DFT results

| crystal | symmetry | theory | result |
|---|---|---|---|
| LuMn6FeO12 | C2/m, no. 12 | PBE+U | cell length a 10.55 Å; b lattice parameter 7.562 Å; c 7.279 Å; angle β between the conventional lattice vectors a and c 133.5 degrees |
| In2TiF6 | C2/m | PBEsol | cell length a 6.636 Å; b lattice parameter 7.482 Å; c 6.629 Å; density 4.251 g cm⁻³; mean nearest-neighbour (NN) spacing 2.018 Å; angle β between the conventional lattice vectors a and c 111.7 degrees |